| compound | space group | functional | computed band gap Eg [eV] |
|---|---|---|---|
| Cu16PdIn8Al8S31 | P1, #1 | r2SCANh | 2.10 |